| Crystal | Space group | Case | Method | Remark | Result |
|---|---|---|---|---|---|
| the gas-phase dissociative ionization e⁻ + PtCl2(CO)2 → PtCl2(CO)⁺ + CO + 2 e⁻ | - | - | r2SCAN-D4//ωB97X-D3(BJ) | not checked against measurements | thermochemical onset at 0 K 11.55 eV |
| Cl2 on clean Cu(111) | - | coverage 1.14 per nm², reacted: split into 2 × Cl (on Cu), 1 Cl-Cl bond opened | RPBE | - | closest bonding distance of adsorbate Cl to surface Cu 2.41 angstrom |
| α-quartz SiO2 | P3221 | Zn on Si's site, net spin 2 μB at charge +2 and 1 μB at charge +1 | r2SCAN meta-GGA | it has rearranged away from the named sites; the same atoms are lower as another defect; the spin is unsure; one charge would lose its carrier to a band | offset ΔQ of the potential energy curve minima for charge states +2 and +1 3.26 amu^½ Å; largest shift in atomic position between the relaxed +2 and +1 charge states 0.28 angstrom |
| C2H6(ads) → 2 CH3(ads) on NbSi2(10-12) with Si termination | - | - | rev-vdW-DF2 | - | d(C–C) at the saddle point for the bond being cleaved 2.25 angstrom; magnitude of the imaginary frequency at the transition state in the rigid-slab approximation 736 cm^-1; net charge on the adsorbate at the saddle point (Bader partitioning) -0.25 e; ZPE correction to the forward barrier -0.15 eV |
| the reaction CH2C* → CHC* + H* on Si-terminated C49-TiSi2(021) (axes a < c < b) | - | - | harmonic transition-state theory on r2SCAN+rVV10//rev-vdW-DF2 | the same calculation in rev-vdW-DF2 missed its lab check on barriers | log10 of the rate constant of the forward reaction in s⁻¹ at 200 °C 4.9; log10 of the rate constant of the forward reaction in s⁻¹ at 300 °C 6.2; log10 of the rate constant of the forward reaction in s⁻¹ at 400 °C 7.2; log10 k_b (s⁻¹ per site, unit coverages) at 300 °C 5.8 |
| rutile TiO2 with 2 Bi for Ti and 1 O vacancy in 16 formula units | - | lowest arrangement found, stress-free, space group Cm | HSE06 on r2SCAN+rVV10 geometries | not checked against measurements; the rutile cell can't hold a distortion that may lower it | calculated band gap E_g 3.03 eV |
| AlN(10-10), with one OH on each top Al and one H on each top N, after replacing 1.1 OH per nm² by F | - | 0.93 nm² slab cell | r2SCAN+rVV10 | the starting surface has a lower form | number of broken back bonds per cell 0.0 |
| amorphous In-Ga-Zn-O (In:Ga:Zn = 2:2:1) | - | In atom (bonded to 5 O; 3.07 Å from the defect) at interstitial H (charge -1; as H on metal; nearest metals Ga at 1.8 Å, In at 1.9 Å, Ga at 2.8 Å, In at 3.1 Å and In at 3.3 Å) | r2SCAN meta-GGA | not checked against measurements; a learned potential made the glass; usually not the lowest form at this charge; without the cell's charged background, about 0.2 eV higher per unit of positive charge; with the core hole its sign may differ | In 1s binding energy shift in the initial-state approximation, relative to the In mean in the pristine film -0.62 eV; initial-state chemical shift of the In 1s XPS binding energy from the same atom's defect-free value -0.08 eV |
| oxygen interstitial in a-InGaZnO4 | - | peroxide-type site, coordination in charge state 0: O_a (Ga 1.91 Å, In 2.13 Å), O_b (In 2.19 Å, In 2.33 Å), Fermi level: CBM, reference: ½O2 | DD-PBE0 | a learned potential made the glass; not checked against measurements, and a related check on crystals missed; a single hole may be bound too weakly; one site in one model | ΔE_f (charge -1) -0.16 eV |
| reaction 3 Ir(acac)(CO)2(g) + 10 SiH3Cl(g) → Ir3Si5(s) + 3 CH3C(O)CHCCH2(g) + 5 SiCl2(g) + 3/2 CO2(g) + 9/2 CO(g) + 15 H2(g) + 3/2 H2O(g) | - | acac: acetylacetonate | r2SCAN+rVV10//rev-vdW-DF2 | this method missed its lab check, putting depositions too far uphill | E_elec(products) − E_elec(reactants) 10.81 eV; free energy change of the reaction at 200 °C, 1 bar of each gas -1.52 eV; free energy change of the reaction at 300 °C, 1 bar of each gas -3.80 eV; free energy change of the reaction at 400 °C, 1 bar of each gas -6.10 eV |
| amorphous In-Ga-Zn oxide (In:Ga:Zn = 1:3:6) | - | O atom (neighbours Zn at 1.85 Å (which has 3 O), Zn at 1.90 Å (4 O), Zn at 1.94 Å (4 O); 2.81 Å from the defect) at an O vacancy (charge 0; the missing O was bonded to 1 In, 1 Ga and 1 Zn; nearest metals Ga at 1.7 Å, In at 1.8 Å, Zn at 2.5 Å, Zn at 3.3 Å and Zn at 3.5 Å) | LAK ΔSCF on r2SCAN geometries | not checked against measurements; a learned potential made the glass | ΔBE(O 1s) relative to the O mean in the defect-free film -0.30 eV |
| a (001) superlattice of rutile TiO2 and ZrO2 | - | 3 and 1 cation planes in turn, stress-free, space group Imma | DD-PBE0 on r2SCAN+rVV10 geometries | not checked against measurements | calculated band gap E_g 3.48 eV |
| anatase titanium dioxide | - | F at an interstitial site, Δμ_i = 0 for all elements, relative to the elemental phases | HSE06 hybrid DFT | a lower state may be missing; not checked against measurements | defect formation energy of the -1 charge state for E_F at the valence band edge 2.49 eV |
| BaNi2Al9 | P6/mmm, No. 191 | crystal structure from r2SCAN | r2SCAN meta-GGA | - | Sharvin conductance per unit area through the (0001) plane 0.432 ×10¹⁵ S/m²; Sharvin conductance per unit area through the (10-10) plane 0.379 ×10¹⁵ S/m²; Sharvin conductance per unit area through the (11-20) plane 0.380 ×10¹⁵ S/m²; Sharvin conductance per unit area through the (10-11) plane 0.425 ×10¹⁵ S/m² |
| the reaction Al(CH3CH(CH2)CH3)(acac)* → Al(CH3CH(CH2)CH3)* + acac* on Al-terminated RuAl(100) | - | acac: acetylacetonate | r2SCAN+rVV10//rev-vdW-DF2 | the same calculation in rev-vdW-DF2 missed its lab check; DFT didn't follow the whole path | activation energy from the adsorbed reactant 2.50 eV |
| 5-layer stack of WSe2 in AbA BcB CbC BcB AbA stacking | - | atomic planes listed from the bottom, A/B/C for anions and a/b/c for cations | HSE06 on r2SCAN+rVV10 geometries | not checked against measurements | site-averaged electrostatic potential difference φ_2 − φ_1 (layers indexed bottom to top) -36.4 mV; site-averaged electrostatic potential difference φ_3 − φ_2 (layers indexed bottom to top) -0.4 mV; site-averaged electrostatic potential difference φ_4 − φ_3 (layers indexed bottom to top) 0.4 mV; site-averaged electrostatic potential difference φ_5 − φ_4 (layers indexed bottom to top) 36.4 mV |
| Ga,Ta-codoped polar orthorhombic Hf0.5Zr0.5O2 (Pca2₁) with 3.12% Ga and 3.12% Ta on the cation sites | - | σ = 0, Hf15Zr15GaTaO64 SQS (one configuration), monodomain, direction 1 = longest axis, direction 3 = +P defined from the fluorite structure | DFT-LDA | not checked against measurements | piezoelectric tensor element e33 -1.69 C/m2; piezoelectric tensor element e31 -1.54 C/m2; piezoelectric tensor element e32 -1.63 C/m2; piezoelectric tensor element e15 -0.22 C/m2; piezoelectric tensor element e24 0.76 C/m2 |
| NH3 adsorbed on Si-terminated TaSi2(10-12) | - | - | RPBE//rev-vdW-DF2 | the same calculation in rev-vdW-DF2 missed its lab check | adsorption energy (negative values indicate binding) -0.45 eV |
| gas-phase EI fragmentation pathway TaF4(NH2) + e⁻ → TaF3(NH2) + F⁺ + 2e⁻ | - | - | ωB97M-V//ωB97X-D3(BJ) | not checked against measurements | thermochemical onset at 0 K 23.65 eV |
| electron-impact fragmentation of SiCl3(NH3) gas into the anion SiCl3⁻ and the cation NH3⁺ | - | - | PBE0-D3(BJ)//ωB97X-D3(BJ) | not checked against measurements | thermochemical onset at 0 K 7.58 eV |
| 2×1-reconstructed Si(001) with rebonded SB steps, otherwise H-terminated | - | reaction GeH3CH3(g) → GeH2CH3* + H* (dissociative adsorption) at two neighbouring rebonded atoms at a step's foot (bare Si and bare Si), in-plane supercell area 4.73 nm² | r2SCAN+rVV10 | not checked against measurements | adsorption energy of the reactant before it reacts (negative values mean binding) -0.39 eV; reaction energy ΔE, separated reactants → product -2.68 eV |
| amorphous In-Ga-Zn-O (In:Ga:Zn = 1:2:1) | - | O atom (bonded to 2 Ga and 1 Zn; 2.84 Å from the defect) at an O vacancy (charge 0; the missing O was bonded to 1 In, 2 Ga and 1 Zn; nearest metals In at 1.4 Å, Ga at 1.8 Å, Zn at 2.5 Å, Ga at 2.5 Å and Ga at 3.5 Å) | HSE06 on r2SCAN geometries | such values missed their lab check; a learned potential made the glass | ¹⁷O quadrupolar coupling constant C_Q 5.51 MHz |
| cobalt monosilicide | P2_13, No. 198 | Rh-on-Si substitution | RPBE | not checked against measurements; it's magnetic in only some functionals | relative formation energy of Rh (most stable site = 0) under extreme Co-rich conditions, at which a native defect forms at no energy cost 0.45 eV; relative formation energy of Rh (most stable site = 0) under extreme Si-rich conditions, at which a native defect forms at no energy cost 3.90 eV; formation energy relative to the most stable Rh site, at the midpoint of the chemical potential range 2.18 eV |
| gaseous MeCpH | - | 10 Pa in 100 Pa of N2, MeCpH: 1-methylcyclopentadiene | unimolecular rate theory on CCSD(T)//PBE0-D3(BJ) | the same calculation in ωB97M-V missed its lab check on main-group rates; faster routes may be missing | log10(k_max / s⁻¹) for total one-step unimolecular decomposition at 100 °C, with k_max an upper bound -30.5; log10(k_max / s⁻¹) for total one-step unimolecular decomposition at 200 °C, with k_max an upper bound -20.5; log10(k_max / s⁻¹) for total one-step unimolecular decomposition at 300 °C, with k_max an upper bound -13.9; log10(k_max / s⁻¹) for total one-step unimolecular decomposition at 400 °C, with k_max an upper bound -9.3; temperature where the upper bound to the summed rate of one-step unimolecular decomposition pathways equals 0.01 s⁻¹ 650 °C |
| amorphous In-Ga-Zn-O (In:Ga:Zn = 10:1:1) | - | In atom (bonded to 6 O; to 5 O without the defect; 2.80 Å from the defect) at interstitial H (charge -1; as a hydroxyl; nearest metals Ga at 2.4 Å, In at 2.8 Å, In at 3.0 Å, In at 3.1 Å and In at 3.1 Å) | LAK on r2SCAN geometries | such values missed their lab check, which had only other elements; a learned potential made the glass; metals trap two of the electrons, and in HSE06 such forms are almost never as stable as charge +1; includes a lasting rearrangement of the glass | indium-115 quadrupolar coupling C_Q 400 MHz |
| the gas-phase dissociation B(OiPr)2 → B(OiPr) + OiPr | - | - | r2SCAN-D4//ωB97X-D3(BJ) | not checked against measurements | BDE at 0 K 3.85 eV |
| bond scission of adsorbed SiH2OH that gives SiHOH* and H* on molybdenum (110) | - | - | RPBE//rev-vdW-DF2 | not checked against measurements | reaction energy at infinite separation of the adsorbed species -0.43 eV |
| bare (110) face of tungsten | - | AlCl3 adsorbed, 1.13 nm² surface unit cell, gas-phase pressure of 10 Pa | transition-state theory on optB88-vdW//r2SCAN+rVV10 | not checked against measurements | lg θ_eq for molecular adsorption at 250 °C, with no reactions considered 0.0 |
| TaC | Fm-3m | Cu migration by the vacancy mechanism, on C's site, paired with a vacancy of C | RPBE on r2SCAN geometries | the same calculation in r2SCAN missed its lab check | E_a for diffusion at constant c_v 2.57 eV |
| reaction Rh(C2H4)2(Cp)* + O* → Rh(C2H4)2* + cyclo[CH(O)CHCHCHCH]* on Rh(211) | - | - | harmonic transition-state theory on optB88-vdW//rev-vdW-DF2 | the same calculation in rev-vdW-DF2 missed its lab check on barriers; a pose with a barely broken bond is lower; the barrier may be far too high, as the path may not begin at the reactant's lowest pose; only an estimate, as no saddle converged | log10 k_b (s⁻¹ per site, unit coverages) at 300 °C 0.4 |
| gas-phase abstraction Ni(tmeda)Cl2 + H → Ni(CH3N(CH2)CH2CH2N(CH3)CH3)Cl2 + H2 | - | tmeda: tetramethylethylenediamine | ωB97X-D3(BJ) | - | reacting C-H bond length in reactant 1 1.10 angstrom; Mayer bond order (MBO) of the reactive C–H bond in the first reactant 0.94; net charge on the Ni atom in reactant 1 by Hirshfeld partitioning 0.28 e; Hirshfeld atomic charge of the carbon at the reaction centre in the first reactant -0.06 e |
| monoclinic HfO2 | P21/c | As on O's site, on the O site with 3 Hf neighbours at a mean 2.08 Å, net spin 0 μB at charge +5 and 1 μB at charge +4, in a metastable form at charge +4 | DD-r2SCAN | it has rearranged away from the named sites; one charge is never the lowest (negative U) | trap level E_t − E_v (+5/+4) 3.17 eV; trap depth E_c − E_t (+5/+4) 3.41 eV |